Simulation summary

Within MGGAC, a Rh$_{5}$Cu(110) slab (#123) (t$_{film}$ = 7.6 Å) is found to have a density of states N(E) averaged over approximately E$_{F}$ ± 0.2 eV of 1.725 states/eV per atom.